crystal & space group & case & functional & remark & surface energy σ [J/m2] & observed \\
\hline
PdNiGe₂(100) surface & Pmn2₁ & 3.5 Å thick layer & DFT (r2SCAN) & - & 1.15 & - \\
HfNb₃Ti₂C₆(100) surface & C2/m & 6.6 Å thick layer & DFT (PBEsol) & - & 1.82 & - \\
CoIr₂(001) surface & C2/c & 8.6 Å thick layer & DFT (r2SCAN) & doubtful: it includes the strain energy of another functional's geometry & 2.18 & - \\
zinc-blende gallium(III) phosphide(110) surface & - & 11.7 Å thick layer & DFT (PBE) & - & 0.75 & surface energy 1.9 J/m² (zinc-blende, (110) face) \\
hexagonal zinc telluride(101̄0) surface & P6₃mc & 7.5 Å thick layer & WC & doubtful: it includes the strain energy of another functional's geometry & 0.36 & ZnTe (F-43m): surface energy 0.56 J/m² ((110) face, fracture energy, fracture experiments) \\
NiCu₂Al(112̄0) surface & R3̄m & 3.9 Å thick layer & EAM (force field) & - & 1.67 & - \\
CoNiSi(110) surface & F4̄3m & 9.5 Å thick layer & MACE-MPA-0 (machine-learned potential) & - & 1.53 & - \\
B2 WMo(110) surface & - & 11.1 Å thick layer & EAM (force field) & - & 2.39 & - \\
In₂GaN₃(100) surface & I4̄m2 & 5.2 Å thick layer & PET-MAD-S 1.6 (machine-learned potential) & - & 1.65 & - \\
Ba₂CdAs₂(100) surface & Cmc2₁ & 6.8 Å thick layer & DFT (r2SCAN) & - & 0.81 & - \\
thortveitite-type cadmium pyroarsenate(110) surface & - & 11.1 Å thick layer & MACE-MPA-0 (machine-learned potential) & - & 0.35 & - \\
V₂CAs MAX phase(112̄0) surface & - & 7.7 Å thick layer & DFT (PBEsol) & - & 2.58 & - \\